Simulation summary

- HfZr3O8 (I-42m): DFT (r2SCAN) lattice constant a 5.084 Å, c-axis lattice parameter 10.44 Å
- C1 Ta1 (I4/mmm, tetragonal): LAK N(E) within ~0.4 eV of EF 0.289 states/eV per atom
- L10 NiFe (P4/mmm), (101) surface, 8.2 Å film: DFT (r2SCAN) net magnetic moment μ 1.8 Bohr magnetons per atom
- Al1 As1 Ga1 Sb1 (I212121, orthorhombic): DFT-PBEsol (remark: doubtful) mean electronic dielectric constant ε∞ 14.52
- Co3PdSi4 (R3): DFT-PBE (remark: doubtful) N(E) within ~0.4 eV of EF 0.359 states/eV per atom
- Mg2Cd4SeTe5 (Cm): MACE-MPA-0+D3(BJ) (machine-learned potential) Voigt–Reuss–Hill shear modulus 11.22 GPa, VRH Young's modulus 30.71 GPa, max. Γ phonon freq. (computed cell) 275.2 1/cm, ΔH_mix relative to Cd6SeTe5 (Cm) and Mg6SeTe5 (Cm) 7.396 meV per atom
- Pd1 Pt1 Si1 (I-4m2, tetragonal): r2SCAN+rVV10 (remark: doubtful: it includes the strain energy of another functional's geometry) ΔEf -0.7 eV atom⁻¹
- Cd1 Mg3 Te6 Zn2 (10-10) (P31m, trigonal), 20.1 Å thick layer: PBE0@PBE electron affinity χ 3.2 eV